TiCo₇ [Fm3̄m, No. 225], -2.25% isotropic strain within the (001) plane by MEAM (force field) => E_strain 4.644 meV atom⁻¹, mean in-plane stress (negative in compression) -3.285 GPa
SiH₈ [I4̄m2, No. 119], at a pressure of 2 GPa by rev-vdW-DF2 => V/N 9 Å³ per atom
SrIr₂In₉ [P6/mmm, No. 191] by MACE-MPA-0 (machine-learned potential) => V/N 25 Å³ per atom
Cs2GeI4 [I4/mmm] by GW (G0W0@HSE06) => calculated band gap 1.8 eV